Computed values

We ran GFN1-xTB (tight binding) on ordered Si0.5Sn0.5 (Fm-3m) and found that its energy relative to the Cm phase is 244.6 meV atom⁻¹.